When a N interstitial defect in monoclinic hafnium dioxide (net magnetization 0 μB (q = +1), 1 μB (q = 0), metastable geometry for q = +1) is calculated with DD-r²SCAN + one-dimensional multiphonon theory with HSE06 coupling (remark: a lower electronic state was found; one vibration describes it poorly; the host also self-traps holes; such values missed their lab check badly, and real capture can be far faster), the direct MPE hole capture cross section at room temperature (initial charge 0) is 1.1e-18 cm².
We ran HISS + one-dimensional multiphonon theory with HSE06 coupling on Ge on Si's site next to a vacancy of Si in diamond cubic Si (Fd-3m) (net spin 0 μB at charge 0 and 1 μB at charge -1, in a metastable form at charge -1) (remark: the spin is unsure; a lower electronic state was found; from an extrapolated curve; such values missed their lab check badly, and real capture can be far faster) and found that its direct MPE electron capture cross section at room temperature (initial charge 0) is 3.2e-16 cm².
We ran HSE06 + one-dimensional multiphonon theory on Li on Ga's site next to interstitial H in wurtzite GaN (P63mc) (net spin 2 μB at charge +1 and 1 μB at charge 0) (remark: the carrier changes its orbital on the way; from an extrapolated curve; such values missed their lab check badly, and real capture can be far faster) and found that its direct MPE hole capture cross section at room temperature (initial charge 0) is 4.7e-16 cm², its direct MPE hole capture cross section at 150 K (initial charge 0) is 1.2e-16 cm², its direct MPE hole capture cross section at 450 K (initial charge 0) is 8.8e-16 cm², its direct multiphonon rate coefficient for hole capture at room temperature into the defect with initial charge q = 0 is 4.7e-09 cm³/s and its local Arrhenius activation energy of the cross-section for capturing a hole at charge 0, near 300 K is 0.05 eV.
We ran HISS + one-dimensional multiphonon theory with HSE06 coupling on a Se atom occupying a C lattice site in 4H-silicon carbide (P6₃mc, No. 186) (at a hexagonal (h) C lattice site, total spin moment 0 μB in the +2 charge state and 1 μB in the +1 charge state) (remark: from an extrapolated curve; near or past the s-wave limit, so it only shows fast capture; such values missed their lab check badly, and real capture can be far faster) and found that its direct MPE electron capture cross section at room temperature (initial charge +2) is 1.7e-13 cm².
We ran DD-r²SCAN + one-dimensional multiphonon theory with HSE06 coupling on an Ir interstitial defect in beta-silicon nitride (net magnetization 1 μB (q = -2), 0 μB (q = -3), metastable geometry for q = -3) (remark: one charge is never the lowest (negative U); the repulsion is overstated; such values missed their lab check badly, and real capture can be far faster) and found that its direct MPE electron capture cross section at room temperature (initial charge -2) is 1e-23 cm².
When Fe on In's site in bixbyite In2O3 (Ia-3) (on the In site with 6 O neighbours at a mean 2.18 Å, net spin 3 μB at charge +2 and 4 μB at charge +1, in a metastable form at charge +1) is calculated with HSE06 + one-dimensional multiphonon theory (remark: a lower electronic state was found; the carrier changes its orbital on the way; the host also self-traps holes; the repulsion is overstated; such values missed their lab check badly, and real capture can be far faster), the direct MPE hole capture cross section at room temperature (initial charge +1) is 2.4e-21 cm², the direct MPE hole capture cross section at 150 K (initial charge +1) is 2.2e-23 cm², the direct MPE hole capture cross section at 450 K (initial charge +1) is 2.3e-20 cm², the direct multiphonon rate coefficient for hole capture at room temperature into the defect with initial charge q = +1 is 1.3e-14 cm³/s and the local Arrhenius activation energy of the cross-section for capturing a hole at charge +1, near 300 K is 0.16 eV.
When interstitial Pt in α-quartz SiO2 (P3221) (net spin 0 μB at charge 0 and 1 μB at charge -1) is calculated with r²SCAN + one-dimensional multiphonon theory with HSE06 coupling (remark: one charge is never the lowest (negative U); one vibration describes it poorly; from an extrapolated curve; near or past the s-wave limit, so it only shows fast capture; such values missed their lab check badly, and real capture can be far faster), the direct MPE electron capture cross section at room temperature (initial charge 0) is 1.4e-15 cm².
We ran HSE06 + one-dimensional multiphonon theory on an oxygen–indium divacancy in IGZO (P2/m, No. 10) (cation-ordered, In site with 6 O neighbours (mean 2.19 Å) and O site with 3 In + 1 Zn neighbours (mean 2.12 Å), moment 1 μB in charge state 0 and 0 μB in charge state -1) (remark: such values missed their lab check badly, and real capture can be far faster) and found that its direct MPE electron capture cross section at room temperature (initial charge 0) is 3.5e-17 cm², its direct MPE electron capture cross section at 150 K (initial charge 0) is 1.5e-17 cm², its direct MPE electron capture cross section at 450 K (initial charge 0) is 5.9e-17 cm², its Cn (300 K, direct multiphonon capture, defect charge q = 0 before capture) is 8.2e-10 cm³/s and its activation energy of the electron capture cross-section near 300 K, charge state 0 is 0.04 eV.
We ran HSE06 + one-dimensional multiphonon theory on interstitial Ga in β-gallia (C2/m, No. 12) (total magnetic moment 0 μB for q = +3 and 1 μB for q = +2) (remark: one charge is never the lowest (negative U); from an extrapolated curve; near or past the s-wave limit, so it only shows fast capture; such values missed their lab check badly, and real capture can be far faster) and found that its direct MPE electron capture cross section at room temperature (initial charge +3) is 1.7e-13 cm², its direct MPE electron capture cross section at 150 K (initial charge +3) is 4.4e-14 cm², its direct MPE electron capture cross section at 450 K (initial charge +3) is 3.3e-13 cm², its Cn (300 K, direct multiphonon capture, defect charge q = +3 before capture) is 3.8e-06 cm³/s and its activation energy of the electron capture cross-section near 300 K, charge state +3 is 0.05 eV.